Al3 Ca1 Ge2 Pd1 Sr2 (Amm2)
functional: hybrid DFT (HSE06)
longitudinal sound velocity vl (polycrystalline): 5.053 km/s
transverse wave speed cT in a polycrystalline solid: 3.037 km/s
ΘD (elastic): 355.9 K

N4 Nb1 O2 Ta1 Y2 (C2)
functional: DFT (PBEsol)
longitudinal sound velocity vl (polycrystalline): 6.733 km/s
transverse wave speed cT in a polycrystalline solid: 3.513 km/s
ΘD (elastic): 507.8 K

Bi1 Ge1 Sc3 Te2 Y1 (Pm)
functional: DFT (PBEsol)
longitudinal sound velocity vl (polycrystalline): 4.378 km/s
transverse wave speed cT in a polycrystalline solid: 2.509 km/s
ΘD (elastic): 283.8 K

face-centered cubic nickel
functional: MACE-MPA-0 (machine-learned potential)
longitudinal sound velocity vl (polycrystalline): 6.195 km/s
transverse wave speed cT in a polycrystalline solid: 3.261 km/s
ΘD (elastic): 489.3 K
lab value: longitudinal speed of sound = 5480 m/s, transverse speed of sound = 3 km/s (approximate), Debye temperature = 375 K (fcc)